With r²SCAN+rVV10, we obtain for monoclinic NiSiSe3 (C2/m, no. 12) (at 600 K) a lattice thermal conductivity (k_L) of 4.2 W/mK, a lattice thermal conductivity κ_pure of isotopically pure material of 4.3 W/mK, a κ_L at 100 nm grain size of 3.4 W/mK, a lattice thermal diffusivity α_L of 2.4 mm²/s, a constant-volume heat capacity of 1.77 MJ/(m³ K) and a heat-capacity-weighted anharmonic phonon linewidth as a percentage of frequency of 2.2.